[rev-vdW-DF2//r²SCAN+rVV10] fluorinated α-Al2O3(0001), with 15.3 F per nm², reaction AlBr* + F* + SiBr4(g) → AlBr2* + SiFBr3(g) at a top Al atom (originally bonded to 3 O and 3 F), 1.37 nm² cell (remark: not checked against measurements; a state may be metastable): reaction energy ΔE for taking up the ligand = 1.25 eV
[rev-vdW-DF2//r²SCAN+rVV10] α-phase AlF3(11-20), reaction Al* + F* + HCl(g) → AlCl* + HF(g) at a top Al atom (originally bonded to 5 F), 1.39 nm² cell (remark: not checked against measurements): reaction energy ΔE for taking up the ligand = 0.28 eV
[RPBE//r²SCAN+rVV10] fluorinated monoclinic HfO2(-111), with 18.3 F per nm², reaction Hf(NH2)3* + F* + NH3(g) → Hf(NH2)4* + HF(g) at a top Hf atom (originally bonded to already come out onto the surface, 6.3 Å from its site, and has 6 F), in a rebuilt form of the surface, 1.31 nm² cell (remark: not checked against measurements; the surface has many rebuilt forms, and lower ones may exist; the surface is metastable, as it has a lower form): reaction energy ΔE for taking up the ligand = 1.06 eV